DFT results

| crystal | symmetry | case | functional | γ_surf [J m-2] |
|---|---|---|---|---|
| ScHfB4 | C2/m | (100) surface | DFT (PBEsol) | 3.04 |